Calculated properties

We ran LAK on r2SCAN geometries on an O atom (bonded to 2 In and 2 Ga; 3.55 Å from the defect) at an O vacancy (charge +2; the missing O was bonded to 1 In, 2 Ga and 1 Zn; nearest metals In at 2.0 Å, Ga at 2.0 Å, Zn at 2.2 Å, Ga at 2.4 Å and Ga at 3.4 Å) in a-InGaZnO (In:Ga:Zn = 2:3:1) (remark: such values missed their lab check; a learned potential made the glass; includes a lasting rearrangement of the glass) and found that its NQCC C_Q for ¹⁷O is 1.83 MHz.